Computed values

When (Ca, W) co-doped monoclinic ZrO2 (P21/c) with 3.12% Ca and 3.12% W on the cation sites (stress-free, Zr30CaWO64 SQS supercell, one configuration) is calculated with GGA-PBEsol (remark: not checked against measurements), the E − E_Pca2_1 is -47.4 meV per formula unit.
When Eu-doped tetragonal (P42/nmc) Hf0.5Zr0.5O2 with Eu on 18.8% of cation sites and compensating vacancies on 4.69% of O sites (stress-free, Hf13Zr13Eu6O61 SQS supercell, one configuration) is calculated with HSE06 on r2SCAN+rVV10 geometries (remark: the same calculation in r2SCAN+rVV10 missed its lab check; the polar phase is strongly distorted; a more distorted form of the stress-free polar phase is lower; the tetragonal cell is distorted, and is tetragonal only on average; nearer to cubic than to tetragonal), the E − E_Pca2_1 is -79.6 meV per formula unit.
When O-deficient Ca-doped monoclinic ZrO2 (P21/c), 3.12% of cations replaced by Ca, 1.56% of O sites vacant to balance the dopant and 3.12% more vacant and uncompensated (stress-free, Zr31CaO61 SQS supercell, one configuration) is calculated with r²SCAN (remark: not checked against measurements; a structure wasn't relaxed in its final electronic state; sensitive to the k-mesh or electronic state), the E − E_Pca2_1 is -41.1 meV per formula unit.
We ran HSE06 on r2SCAN+rVV10 geometries on Ba-doped monoclinic Hf0.25Zr0.75O2 (P21/c) with Ba on 3.12% of cation sites and charge-compensating vacancies on 1.56% of O sites (stress-free, Zr24Hf7BaO63 SQS supercell, one configuration) (remark: not checked against measurements) and found that its E − E_Pca2_1 is -47.0 meV per formula unit.
We ran r2SCAN+rVV10 on antipolar orthorhombic (Pbca) HfO2 with Ca on 3.12% of the cation sites and Mo on 3.12% of the cation sites (stress-free, one quasi-random Hf30CaMoO64 cell) (remark: not checked against measurements) and found that its E − E_Pca2_1 is -20.1 meV per formula unit.
When Ca,W co-doped antipolar orthorhombic Pbca ZrO2 with 6.25% Ca and 6.25% W on the cation sites (stress-free, Zr28Ca2W2O64 SQS supercell, one configuration) is calculated with LDA (remark: not checked against measurements), the E − E_Pca2_1 is -12.5 meV per formula unit.
We ran r2SCAN+rVV10 on Pbcn-phase HfO2 with Sc and P substituting 9.38% and 9.38% of the cations, respectively (stress-free, Hf26Sc3P3O64 SQS supercell, one configuration) (remark: not checked against measurements) and found that its E − E_Pca2_1 is 64.7 meV per formula unit.
When ZrO2, tetragonal, S.G. P42/nmc, cation sites 3.12% Sr and 3.12% Mo (stress-free, Zr30SrMoO64 SQS supercell, one configuration) is calculated with r2SCAN+rVV10 (remark: this method missed its lab check), the E − E_Pca2_1 is -0.5 meV per formula unit.
We ran r2SCAN+rVV10 on HfO2, antipolar o-phase (Pbca), Sr on 3.12% of cation sites, 1.56% of O sites vacant for charge compensation and another 3.12% of O sites vacant without compensation (stress-free, Hf31SrO61 SQS supercell, one configuration) (remark: not checked against measurements) and found that its E − E_Pca2_1 is -16.4 meV per formula unit.
When HfO2, tetragonal, S.G. P42/nmc, cation sites 3.12% La and 3.12% V (stress-free, Hf30LaVO64 SQS supercell, one configuration) is calculated with r2SCAN+rVV10 (remark: this method missed its lab check; the tetragonal cell is distorted, and is tetragonal only on average), the E − E_Pca2_1 is 26.7 meV per formula unit.
We ran r2SCAN+rVV10 on antipolar orthorhombic (Pbca) Hf0.25Zr0.75O2 doped with 3.12 cat.% Sr, charge-compensated by oxygen vacancies on 1.56% of the O sites (stress-free, Zr24Hf7SrO63 SQS supercell, one configuration) (remark: not checked against measurements) and found that its E − E_Pca2_1 is -14.6 meV per formula unit.
When C-substituted m-phase HfO2 (P21/c) with an anion-site C fraction of 1.56% and a compensating O-vacancy fraction of 1.56% (unstrained Hf32CO62 supercell) is calculated with GGA-PBEsol (remark: not checked against measurements), the E − E_Pca2_1 is -72.3 meV per formula unit.
We ran r²SCAN on Al,Mo co-doped antipolar orthorhombic Pbca HfO2 with 12.5% Al and 6.25% Mo on the cation sites (stress-free, Hf26Al4Mo2O64 SQS supercell, one configuration) (remark: not checked against measurements) and found that its E − E_Pca2_1 is 35.2 meV per formula unit.
We ran r2SCAN+rVV10 on non-polar orthorhombic (Pbcn) Hf0.5Zr0.5O2 with Ba on 3.12% of the cation sites and Ta on 6.25% of the cation sites (stress-free, one quasi-random Zr15Hf14Ta2BaO64 cell) (remark: not checked against measurements) and found that its E − E_Pca2_1 is 68.1 meV per formula unit.
When antipolar orthorhombic (Pbca) HfO2 with K on 6.25% of the cation sites and compensating vacancies on 4.69% of the O sites (stress-free, one quasi-random Hf30K2O61 cell) is calculated with GGA-PBEsol (remark: not checked against measurements; the polar phase is strongly distorted), the E − E_Pca2_1 is -28.2 meV per formula unit.
When P42/nmc-phase HfO2 whose cation sites are 6.25% Gd and whose anion sites are 3.12% F (stress-free, Hf30Gd2O62F2 SQS supercell, one configuration) is calculated with LDA (remark: the same calculation in r2SCAN+rVV10 missed its lab check), the E − E_Pca2_1 is 57.7 meV per formula unit.
We ran LDA on Sc,Mo co-doped antipolar orthorhombic Pbca ZrO2 with 6.25% Sc and 3.12% Mo on the cation sites (stress-free, Zr29Sc2MoO64 SQS supercell, one configuration) (remark: not checked against measurements) and found that its E − E_Pca2_1 is -11.2 meV per formula unit.
We ran r²SCAN on antipolar orthorhombic (Pbca) HfO2 with La on 6.25% of the cation sites and P on 6.25% of the cation sites (stress-free, one quasi-random Hf28La2P2O64 cell) (remark: not checked against measurements; the polar phase is strongly distorted) and found that its E − E_Pca2_1 is 17.4 meV per formula unit.